DFT results

With r²SCAN, we obtain for Ti2TaPd9 [P4/mmm] an average Bader volume per Ti atom of 9.8 Å3, an average Bader volume per Ta atom of 12.9 Å3 and an average Bader volume per Pd atom of 16.4 Å3. With r²SCAN, we obtain for ErNiSi3 [Cmmm] an average Bader volume per Er atom of 14.8 Å3, an average Bader volume per Ni atom of 14.6 Å3 and an average Bader volume per Si atom of 16.7 Å3.